Computed values

Zn on Al's site next to a vacancy of N in wurtzite AlN (space group P63mc) (charge +1, spin 1/2, about Cs symmetry, nucleus: N with 4 Al at 1.85 to 1.91 Å, 1.85 Å from the atom with the most spin, mean of 2 alike) was studied in DD-PBE0 on HSE06 geometries, where its ¹⁴N isotropic hyperfine coupling constant equals 5.21 MHz, its ¹⁴N dipolar HFCC A_dip (A∥ = A_iso + 2A_dip) equals 1.55 MHz, its ¹⁴N quadrupole coupling constant e²qQ/h equals 0.45 MHz and its site spin magnetisation (Voronoi-cell integration) equals 0.029 electrons.
Within DD-PBE0 on HSE06 geometries, a complex of a boron vacancy and the hydrogen interstitial (V_B–H_i) in boron nitride (BN) (space group No. 216) (charge +1, spin 3/2, about C3v symmetry, nucleus: N with 4 B at 1.57 Å, 2.41 Å from the atom with the most spin, mean of 3 alike) (remark: a state with opposed spins is lower; not HSE06's ground state) is found to have a ¹⁴N isotropic hyperfine coupling constant of 2.56 MHz, a ¹⁴N dipolar HFCC A_dip (A∥ = A_iso + 2A_dip) of 1.32 MHz, a ¹⁴N quadrupole coupling constant e²qQ/h of 0.48 MHz and a site spin magnetisation (Voronoi-cell integration) of 0.061 electrons.
Within DD-PBE0 on HSE06 geometries, a complex of arsenic on the nitrogen site and iron on the gallium site (AsN–FeGa) in wurtzite gallium(III) nitride (charge 0, spin 5/2, about C3v symmetry, nucleus: N with 3 Ga at 1.94 Å and 1 Fe at 1.95 Å, 1.95 Å from the atom with the most spin, mean of 3 alike) is found to have a ¹⁴N isotropic hyperfine coupling constant of 4.26 MHz, a ¹⁴N dipolar HFCC A_dip (A∥ = A_iso + 2A_dip) of 0.92 MHz, a ¹⁴N quadrupole coupling constant e²qQ/h of -1.22 MHz and a site spin magnetisation (Voronoi-cell integration) of 0.171 electrons.
Within r²SCAN on HSE06 geometries, mercury on the silicon site (HgSi) in beta-silicon nitride (charge 0, spin 1, about Cs symmetry, nucleus: N with 2 Si at 1.73 Å and 1 Hg at 2.16 Å, with the most spin) (remark: in a test radical the isotropic part was over 25% off the all-electron value) is found to have a ¹⁴N isotropic hyperfine coupling constant of 23.4 MHz and a ¹⁴N dipolar HFCC A_dip (A∥ = A_iso + 2A_dip) of 16.8 MHz.